Calculated properties

Pd6Ag3AuSn2 in Cm
functional: AM05
remark: doubtful: it includes the strain energy of another functional's geometry
mixing energy relative to Pd₃Ag₂Sn and Pd₃Au₂Sn in the Cmmm structure: -3.618 meV per atom